{"formula": "In5Ga2AlN8", "sg": "P3m1", "case": "Hg substituting for In (site 1 of 5), 1 in 20", "xc": "rVV10", "computed energy separation between the highest filled and lowest empty states [eV]": 0.000}
{"formula": "monoclinic ordered Sn₀.₄₃₇₅Ge₀.₃₇₅Si₀.₁₈₇₅", "sg": "Pm", "case": "neutral Sn-on-Si antisite defect (Sn_Si) (site 1 of 3), 32-atom cell", "xc": "HISS", "computed energy separation between the highest filled and lowest empty states [eV]": 0.000}
{"formula": "LiBH4", "sg": "Ama2", "case": "neutral Cu interstitial, 48-atom cell", "xc": "HSE06", "computed energy separation between the highest filled and lowest empty states [eV]": 0.899, "maximum atom-resolved spin moment [μ_B]": 0.154}
{"formula": "cubic InN", "case": "Cr dopant on an In site (Cr_In), 1 in 16", "xc": "LDA+U", "remark": "doubtful: the moment doesn't fit the electron count, so bands are partly filled on this k-mesh", "computed energy separation between the highest filled and lowest empty states [eV]": 0.000}
{"formula": "scheelite-type LuVO₄", "sg": "I4₁/a", "case": "Ta dopant on a Lu site (Ta_Lu), 1 in 4", "xc": "HSE06", "computed energy separation between the highest filled and lowest empty states [eV]": 1.078, "net spin magnetization integrated over the cell [μ_B]": 2, "maximum atom-resolved spin moment [μ_B]": 0.955}
{"formula": "rhombohedral In₅Al₃As₄Sb₄", "sg": "R3m", "case": "Te dopant on a Sb site (Te_Sb) (site 4 of 4), 1 in 12", "xc": "HSE06", "computed energy separation between the highest filled and lowest empty states [eV]": 0.000}
{"formula": "Ga3PAsSb", "sg": "P3m1", "case": "neutral As vacancy (site 2 of 2), 36-atom cell", "xc": "r2SCAN+D3(BJ)-ATM", "computed energy separation between the highest filled and lowest empty states [eV]": 0.000}
{"formula": "hexagonal Rb₂KAs", "sg": "P6₃/mmc", "xc": "LDA", "computed energy separation between the highest filled and lowest empty states [eV]": 0.000}